r2SCAN+rVV10 predicts that the (20-1) surface of NaAu4Ga2 in P2_1/c, monoclinic has a work function of 4.20 eV.
DFT (r2SCAN) gives the (211) surface of Rb2BiNbO6 in Fm-3m, cubic a surface energy of 0.58 J/m2.
strained cells' levels (r2SCAN, without spin-orbit coupling) predicts that LuCuO3 in Pnma, orthorhombic has a holes' deformation potential of 1.1 eV.
r2SCAN+U predicts that nickel tantalate (NiTa2O6) in Pbcn, orthorhombic has a shear modulus of 84 GPa and a Young's modulus of 216 GPa.
r2SCAN+rVV10 predicts that ordered GeSe0.75S0.25 in R3m, rhombohedral has a net moment of 0.00 μB/atom.
r2SCAN+rVV10 gives W3O5(PO4)2 in P-1, triclinic a ratio of the highest to the middle plasma frequency of 1.3.
DFT (r2SCAN) predicts that the (111) surface of vanadium dioxide (VO2) in Pbcn, orthorhombic has a surface energy of 0.85 J/m2.
DFT (r2SCAN) gives Ru2HfGa in Fm-3m, cubic a ratio of the second-greatest to the greatest of the three principal plasma energies of 1, a share of sunlight that a flat surface absorbs of 49 %, a transmittance of daylight through a film 10 nm thick of 21 %, a plasmonic quality −ε1/ε2 at 633 nm of 0.00, a reflectance at 633 nm of 47 % and a contrast of the reflectance between polarisations at 633 nm of 0 points.
r2SCAN+rVV10 predicts that Cs3Ga2Sb3 in P-62m, hexagonal has a bulk modulus of 19 GPa.
r2SCAN+U gives CaCuO2 in Cmcm, orthorhombic a shear modulus of 57 GPa and a Young's modulus of 149 GPa.
hybrid DFT (HSE06) gives ordered HgGeAs0.5P1.5 in C2, monoclinic a theoretical least direct gap of 0.49 eV.
r2SCAN, without spin-orbit coupling, at 300 K gives InZrSe3 in R-3, rhombohedral a density-of-states mass of the electrons of 2.91 mₑ and a density-of-states mass of the holes of 2.62 mₑ.
DFT (r2SCAN) predicts that the (10-10) surface of BaSr3In6Ga2Ge15 in R3, rhombohedral (remark: perhaps lowered by a distortion) has a surface energy of 0.70 J/m2.
hybrid DFT (HSE06) gives Sr2AgInAsPH2 in Pmna, orthorhombic a theoretical least direct gap of 1.75 eV.
HSE06 with independent particles gives MnSeO4 in Cmcm a Abbe number on HSE06's bands of 41.5, an electronic permittivity by independent particles on HSE06's bands of 3.03 and an absorption coefficient at 193 nm on HSE06's bands of 13.98 per μm.
DFT (r2SCAN) gives Sr4TiTa3O12 in Cmmm, orthorhombic a shear modulus of 99 GPa and a Young's modulus of 253 GPa.
r2SCAN+rVV10 predicts that HfS3 in P21/m has a shear modulus of 28 GPa and a Young's modulus of 70 GPa.
r2SCANh predicts that ordered In0.5Ga0.5Al4BiSb4 in P3m1, trigonal has a volume of 30.3 Å³/atom.
Boltzmann equation in PET-OMat, on a structure that the potential relaxed and DFT didn't gives Mg4NiO5 in P6_3/mmc, hexagonal (temperature: 300) a mean lattice thermal conductivity at 300 K by the Boltzmann equation in a learned potential of 14.01 W/(m K), a mean lattice thermal conductivity with one isotope of each element at 300 K by the Boltzmann equation in a learned potential of 15.28 W/(m K), a mean width of the phonons, as a share of their frequency, at 300 K by the Boltzmann equation in a learned potential of 1.20 %, a share of the lattice thermal conductivity that is tunnelling between modes at 300 K by the Boltzmann equation in a learned potential of 4.91 %, a share of the heat-carrying phonons' scattering that is by four-phonon collisions at 300 K by the Boltzmann equation in a learned potential of 10.0 % and a free path beyond which half of the heat is carried at 300 K by the Boltzmann equation in a learned potential of 12.0 nm.
DFT (r2SCAN) predicts that indium tellurate (In2TeO6) in P4_2/mnm, tetragonal has an energy of formation of -1.56 eV/atom.
hybrid DFT (HSE06) predicts that AlSiCN in R3m has a net moment of 0.00 μB/atom.
DFT-PBEsol gives the (101) surface of WRe in P4/nmm a surface energy of 3.71 J/m2.
Boltzmann equation in PET-MAD, on a structure that the potential relaxed and DFT didn't gives K3CuO2 in P4_12_12, tetragonal (temperature: 300) a mean width of the phonons, as a share of their frequency, at 300 K by the Boltzmann equation in a learned potential of 11.35 %.
r2SCANh gives Li3Sm3Te2O12 in Ia-3d an electronic permittivity of 3.46, a lowest optical vibration at Γ of 72 cm⁻¹ and a highest vibration at Γ, with the longitudinal shift of 750 cm⁻¹.
DFT (r2SCAN) predicts that YIr2Ge2 in P4/nmm, tetragonal has a density of 11.59 g/cm³, an energy above competing phases of 8 meV/atom, a cohesive energy of 6.06 eV/atom and a states at Fermi level of 0.45 per eV per atom.
phonons alone in r2SCAN, at 300 K gives Nb4As3Se in P-6m2, hexagonal (spin-orbit: if heavy) a phonon-limited resistivity at 300 K in r2SCAN, with any correction for spin-orbit coupling of 24.60 μΩ cm and a mean free path of electrons at 300 K in r2SCAN, with any correction for spin-orbit coupling of 10.4 nm.
r2SCAN+DMFT at 600 K with no U on the anions and a fixed double counting gives ordered Cs0.5Na0.5Fe2As2 in P4/mmm, tetragonal (double counting: fixed, kelvin: 600, wavelength: 633) a paramagnet's gap in DMFT's optics of 0.0 eV, a reflectance at 633 nm by DMFT of 40 %, an absorption coefficient at 633 nm by DMFT of 40.5 per μm, a weight of the conductivity under 0.5 eV by DMFT, as a share of the bands' of 75 %, a solar absorptance of a metal's flat surface by DMFT of 57 % and a daylight transmittance of a metal's 10 nm film by DMFT of 45 %.
Boltzmann equation in r2SCAN predicts that AlAsO4 in P3221 has a share of the lattice thermal conductivity that is tunnelling between modes at 300 K by the Boltzmann equation in r2SCAN of 9.21 %, a ratio of the best direction's lattice thermal conductivity to the worst's at 300 K by the Boltzmann equation in r2SCAN of 2.15, a lattice thermal conductivity in its worst direction at 300 K by the Boltzmann equation in r2SCAN of 3.41 W/(m K), a mean width of the phonons, as a share of their frequency, at 300 K by the Boltzmann equation in r2SCAN of 1.84 % and a mean lattice thermal conductivity in r2SCAN at 300 K of 4.7 W/(m K).
DFT (r2SCAN) predicts that the (001) surface of Cu4B4TeSe7 in P1 has a surface energy of 0.29 J/m2.
r2SCAN+U gives bismuth ferrite (BiFeO3) in Cc, monoclinic a density of 7.65 g/cm³ and an energy above competing phases of 8 meV/atom. Experiment gives BiFeO3 (R3c) a density of 8.4 g/cm³.
Boltzmann equation in PET-MAD, on a structure that the potential relaxed and DFT didn't gives Be2SnAs6 in C2/m, monoclinic (temperature: 300) a mean lattice thermal conductivity at 300 K by the Boltzmann equation in a learned potential of 17.57 W/(m K), a lattice thermal conductivity in its best direction at 300 K by the Boltzmann equation in a learned potential of 34.27 W/(m K), a lattice thermal conductivity in its worst direction at 300 K by the Boltzmann equation in a learned potential of 4.71 W/(m K), a ratio of the best direction's lattice thermal conductivity to the worst's at 300 K by the Boltzmann equation in a learned potential of 7.28, a mean lattice thermal conductivity with one isotope of each element at 300 K by the Boltzmann equation in a learned potential of 18.01 W/(m K) and a mean width of the phonons, as a share of their frequency, at 300 K by the Boltzmann equation in a learned potential of 0.39 %.
DFT (r2SCAN) predicts that rubidium lead fluoride (RbPbF3) in R3c, rhombohedral has a bulk modulus of 30 GPa.